Calculated properties

Crystal  System  Theory  Remark  Result
hydroxylated anatase TiO$_2$(001) carrying 4.7 singly coordinated OH per nm²  etch step *Ti + *OH + HF(g) + H2O(g) → *Ti-F + H2O(g) + H2O(g) (HF turning OH into H2O, with H2O as the proton's relay), 1.28 nm² surface cell  r2SCAN+rVV10  other bonds change too  zero-point correction to the reaction energy (from the separated reactants to the separated products) 0.01 eV
otherwise clean silicon (001) surface with 2×1 periodicity and a single germanium atom immediately below the reaction site  reaction SiH2Cl* → SiHCl* + H* (decomposition of an adsorbed fragment; the group's H moves to a surface Si atom that is three or more bonds from its site, and its Si atom bonds to a surface Si atom that is two bonds from its site) at the two atoms of one dimer (Si-SiH2Cl and Si-Cl), 2.36 nm² surface cell  r2SCAN+rVV10  a bare dimer is flat rather than buckled in some state  zero-point correction to the reaction energy 0.01 eV
bare (111)-oriented bixbyite Y$_2$O$_3$ surface  etch step HBr(g) → Br (on 3 Y) + H (on 1 O) (HBr splitting its H-Br bond, starting over Y and O), 1.94 nm² surface cell  r2SCAN+rVV10  -  zero-point correction to the reaction energy (from the separated reactants to the product) 0.14 eV
amorphous Si$_3$N$_4$ slab bearing 4.3 NH$_2$ and 4.3 NH per square nanometer of surface  etch step (*N)3Si(NH2) + HF(g) → (*N)3SiF + NH3(g) (HF replacing NH2), reacting Si initially has N nearest neighbors at 1.72, 1.75, 1.77 and 1.77 Å and loses its bond to the one at 1.72 Å, 1.16 nm² cell  r2SCAN+rVV10  its edge-sharing tetrahedra may be unusually reactive; one patch of a glass that a learned potential made; one site of one small amorphous model; the surface is metastable, as it has a lower form  zero-point correction to the reaction energy (from the separated reactants to the separated products) 0.04 eV
Mo(110) with a terrace Br density of 0.9 per nm²  etch step *MoBr + *Br → MoBr2(g) (the Mo is an adatom, and takes Br from the terrace), 1.12 nm² surface cell  r2SCAN+rVV10  the initial surface has a lower form; the open-shell product is less sure  zero-point correction to the reaction energy (to the separated products) -0.04 eV
bare W(110) surface  etch step O3(g) → 3 O (each on 3 W) (O3 breaking its O-O bond), 1.13 nm² surface cell  r2SCAN+rVV10  -  zero-point correction to the reaction energy (from the separated reactants to the product) 0.06 eV
MgSiO$_3$ glass  reaction Si-O + HF → Si-F + H-O of one molecule with one Si-O bond, one site chosen for a low-lying TS, bond length 1.59 Å, attacked Si neighbors: 4 O, leaving O neighbors: 1 Si + 2 Mg, angles to the bond: 90°, 135°  r2SCAN+rVV10  a learned potential made the glass; other bonds change too; the attacked bond doesn't fully break; counted from a lower form of the glass  zero-point correction to the reaction energy (from the free gas and the empty glass) 0.13 eV
adsorbate-free Si$_{0.75}$Ge$_{0.25}$(001)-(2×1) with its in-plane lattice constrained to that of Si (−1.0%)  reaction BH3(g) → BH2* + H* (dissociative adsorption; BH2 goes to the Ge atom and H to the Si atom) at the two atoms of one dimer (bare Si and bare Ge), 2.36 nm² surface cell  r2SCAN+rVV10  one random arrangement of the alloy; other bonds change too  zero-point correction to the reaction energy (from the separated reactants to the product) 0.07 eV